We ran r²SCAN+rVV10 on the reaction O-Si(SiCl3)Cl2* + iPrOH → O-Si(SiCl3)Cl(OiPr)* + HCl (co-reactant's ligand exchange; following O-H* + Si2Cl6 → O-Si(SiCl3)Cl2* + HCl; the grafted Si is bonded to one O of the surface; SiCl3 = trichlorosilyl) on α-cristobalite SiO2(101) slab with 4.9 single Si–OH groups per square nanometer of surface (cell area 1.63 nm²) and found that its d(Si–O) of the new bond in the product is 1.63 Å and its d(H–O) of the new bond in the product is 0.97 Å.